We ran r²SCAN+rVV10 on amorphous Si26.4Mg17.6O27.5N28.6 (remark: a learned potential made the glass) and found that its harmonic phonon specific heat at 500 K is 1.01 J g⁻¹ K⁻¹ and its harmonic phonon specific heat at 600 K is 1.07 J g⁻¹ K⁻¹. When Fe-W-Hf-P glass (12 at.% W, 11 at.% Hf and 9 at.% P, balance Fe) is calculated with r²SCAN (remark: a learned potential made the glass), the harmonic phonon specific heat at 500 K is 0.291 J g⁻¹ K⁻¹ and the harmonic phonon specific heat at 600 K is 0.294 J g⁻¹ K⁻¹.